First-principles data

compound  symmetry  functional  formation energy [eV per atom]
tetragonal Ga2NaLi2  No. 139  PET-OMAD-S (machine-learned potential)  0.0